Simulation summary

## AlB5As6 (Amm2)
GFN1-xTB (tight binding) results
remark: without LO-TO splitting
highest optical phonon frequency at Γ: 945 1/cm

## LiCaInF$_6$ (No. 163), in the LiCaGaF$_6$ lattice
PBE results
remark: without LO-TO splitting
highest optical phonon frequency at Γ: 542 1/cm

## ordered Ga$_2$P$_{0.5}$Sb$_{0.5}$Bi (No. 121)
PET-OMAD-S (machine-learned potential) results
remark: without LO-TO splitting
highest optical phonon frequency at Γ: 314 1/cm

## Cu$_{11}$Ni (No. 187)
PET-OMat-S (machine-learned potential) results
remark: without LO-TO splitting
highest optical phonon frequency at Γ: 266 1/cm

## rutile-type vanadium difluoride, -0.5% (001) biaxial strain
MACE-MPA-0 (machine-learned potential) results
remark: without LO-TO splitting
highest optical phonon frequency at Γ: 429 1/cm

## GaBNAs (No. 187), uniaxial strain ε = -1% along [11$\bar{2}$0]
PBE+D3(BJ) results
remark: without LO-TO splitting
highest optical phonon frequency at Γ: 927 1/cm

## ordered In$_{0.5}$Ga$_{0.5}$S (No. 160)
MACE-MPA-0+D3(BJ) (machine-learned potential) results
remark: without LO-TO splitting
highest optical phonon frequency at Γ: 324 1/cm

## VFe2Al (Fm-3m), +1% biaxial strain in the (110) plane
PBE results
remark: without LO-TO splitting
highest optical phonon frequency at Γ: 374 1/cm